First-principles data

rev-vdW-DF2 on r2SCAN+rVV10 geometries gives one HF molecule in low-density amorphous SiO₂ (most stable location in one simulation box, center-to-nearest-atom distance in undisturbed glass: 2.7 Å, shortest contact: H···O 1.76 Å) (remark: not checked against measurements; the glass is a bond-switching model) an energy of solution from the gas phase (negative if energetically favourable) of -0.42 eV.

HSE06 on r2SCAN geometries gives interstitial Zn in amorphous Al₃O₃N (q = +1 e, Fermi level in mid-gap, arithmetic mean over the global-minimum sites of the cells) (remark: not checked against measurements; a learned potential made the glass; the glass settled further in some cells) a solution energy relative to an isolated Zn atom of 0.88 eV.

PBEsol on r2SCAN geometries predicts that Co replacing N in VN (vanadium(III) nitride) [P-6m2] (remark: not checked against measurements) has a defect formation energy of dissolved Co, chemical potentials set by bulk Co and N₂ of 7.63 eV.

r2SCAN+rVV10 on r2SCAN geometries gives interstitial In in amorphous Si₃N₄ (q = +2 e, Fermi level in mid-gap, arithmetic mean over the global-minimum sites of the cells) (remark: not checked against measurements; a learned potential made the glass; the guest binds to a flaw of the glass in some cells; the glass settled further in some cells) an E_sol vs. bulk In of 2.50 eV and a solution energy relative to an isolated In atom of -0.15 eV.

PBE0-D3(BJ) on r2SCAN+rVV10 geometries predicts that one HCl molecule in OSG network (SiCOH) of composition Si₃₂C₁₆O₄₈H₃₂ whose bridging units are 25% CH₂ (most stable location in one simulation box, center-to-nearest-atom distance in undisturbed glass: 3.13 Å, shortest contact: H···O 1.82 Å) (remark: not checked against measurements; the glass is a bond-switching model) has an energy of solution from the gas phase (negative if energetically favourable) of -0.50 eV.

PBEsol on r2SCAN geometries predicts that Al replacing Co in CoSi₂ (cobalt disilicide) [Fm-3m] (remark: not checked against measurements) has a defect formation energy of dissolved Al, chemical potentials fixed by bulk Al and bulk Co of 2.57 eV.

r2SCAN on r2SCAN+rVV10 geometries gives one Xe atom in hydrogenated amorphous carbon (a-C:H, 36 at.% H, C₉₆H₅₄ cell) (most stable location in one simulation box, center-to-nearest-atom distance in undisturbed glass: 2.62 Å, shortest contact: Xe···H 2.72 Å) (remark: not checked against measurements; the glass is a bond-switching model) an energy of solution from the gas phase (negative if energetically favourable) of 0.21 eV.

PBEsol on rescaled r2SCAN geometries gives the F interstitial in TiAl₃ (titanium trialuminide) [I4/mmm] (energetically preferred site, F with 2 Al and 1 Ti neighbors, referenced to F₂ gas) (remark: not checked against measurements) a solution energy without ZPE correction of -1.30 eV and a ΔE_sol (with r2SCAN ZPE correction) of -1.26 eV.

rev-vdW-DF2 on r2SCAN+rVV10 geometries gives one CO2 molecule in BPSG oxide with atomic ratios B/Si = 3/14 and P/Si = 2/14 (simulation cell Si₂₈B₆P₄O₇₅) (most stable location in one simulation box, center-to-nearest-atom distance in undisturbed glass: 2.88 Å, shortest contact: O···B 2.71 Å) (remark: not checked against measurements; the glass is a bond-switching model) an energy of solution from the gas phase (negative if energetically favourable) of -0.25 eV.

HSE06 on r2SCAN geometries gives an interstitial Cd impurity in hydrogenated silicon carbonitride dielectric (amorphous SiCN:H, [H] = 39 at.%) (net charge 0, mean of per-cell minimum-energy sites) (remark: not checked against measurements; the glass is a bond-switching model) a solution energy relative to an isolated Cd atom of 0.12 eV.

r2SCAN+rVV10 gives one Ar atom in amorphous Al2O3 (at one cell's lowest site, centred 2.31 Å from the nearest atom of the undisturbed glass, closest contact Ar to O 2.54 Å) (remark: not checked against measurements; a learned potential made the glass) an energy of solution from the gas phase (negative if energetically favourable) of 1.10 eV and a zero-point energy correction to the solution energy of 0.03 eV.

r2SCAN+rVV10 on rescaled r2SCAN geometries predicts that one Ar atom captured by the Ni monovacancy in NiAl (nickel monoaluminide) [Pm-3m] (Ar with 8 Al and 6 Ni neighbors, including vacancy formation, chemical potentials from gaseous Ar and pure Ni) (remark: not checked against measurements) has a solution energy without ZPE correction of 8.43 eV and a ΔE_sol (with r2SCAN ZPE correction) of 8.46 eV.

DD-PBE0 on r2SCAN geometries predicts that interstitial Al in a-SiOₓ with stoichiometry parameter x = 1.5 (q = +3 e, Fermi level in mid-gap, arithmetic mean over the global-minimum sites of the cells) (remark: not checked against measurements; the glass is a bond-switching model) has a solution energy relative to an isolated Al atom of 2.10 eV.

DD-PBE0 on r2SCAN geometries predicts that an extra Bi atom in amorphous SiO2 (charge 0, mean over cells' lowest sites) (remark: not checked against measurements; a learned potential made the glass) has a solution energy relative to an isolated Bi atom of 0.31 eV.

PBEsol on rescaled r2SCAN geometries predicts that F trapped at a vacancy of Ir in IrO2 [P42/mnm] (F next to 2 Ir and 1 O, host O displaced off the lattice sites, including the vacancy's formation, F taken from HF with release of H2, removed Ir referred to the pure element) (remark: not checked against measurements) has a solution energy without ZPE correction of 6.54 eV and a ΔE_sol (with r2SCAN ZPE correction) of 6.49 eV.

PBEsol on rescaled r2SCAN geometries predicts that one O atom captured by the Ni monovacancy in Ni₂Si (dinickel silicide) [Pnma] (lowest-energy V_Ni site, O coordination: 2 Si + 2 Ni, incl. E_f(V_Ni), μ_O from O₂(g), μ_Ni from pure Ni) (remark: not checked against measurements) has a solution energy without ZPE correction of 0.36 eV and a ΔE_sol (with r2SCAN ZPE correction) of 0.39 eV.